{"formula": "hydroxylated rutile SnO2(110), with 4.7 terminal OH and 4.7 bridging OH per nm²", "case": "reaction O-H* + Ru(tmm)(CO)3 → O-Ru(CO)3(tmm·H)* (Ru(tmm)(CO)3 = tricarbonyl(trimethylenemethane)ruthenium) at a full inhibitor layer of (dimethylamino)trimethylsilane (bound by SiMe3(NMe2) + H* → SiC3H9* + C2H7N; 2.3 per nm²), less one molecule per cell,, 1.29 nm² surface unit cell", "xc": "r2SCAN+rVV10", "remark": "sensitive to the slab's thickness", "H–C distance between the reacting atoms in the transition state [angstrom]": 1.31, "Ru–O distance between the reacting atoms in the transition state [angstrom]": 3.26, "O–H distance between the reacting atoms in the transition state [angstrom]": 1.48, "Ru–C distance between the reacting atoms in the transition state [angstrom]": 2.37}
{"formula": "a-SiO2 (4.1 OH/nm²)", "case": "reaction O-H* + CoCp(CO)2 → O-Co(CO)2* + CpH (CoCp(CO)2 = dicarbonyl(cyclopentadienyl)cobalt) at a full inhibitor layer of acetic acid (bound by AcOH + OH* → C2H3O2* + H2O; 3.4 per nm²), less one molecule per cell,, 1.45 nm² surface unit cell", "xc": "r2SCAN+rVV10", "remark": "one patch of a glass that a learned potential made; the slab has a lower form", "H–C distance between the reacting atoms in the transition state [angstrom]": 1.34, "Co–O distance between the reacting atoms in the transition state [angstrom]": 2.05, "O–H distance between the reacting atoms in the transition state [angstrom]": 1.28, "reacting cobalt–carbon distance at the transition state, shortest of 5 [angstrom]": 1.98, "largest of 5 reacting Co–C interatomic distances at the saddle point [angstrom]": 2.70}